Formula, System, Functional, Zero-point energy [eV], Harmonic vibrational wavenumber [cm-1]
gaseous IrS, name: iridium monosulfide, ωB97X-D3(BJ), 0.035, 566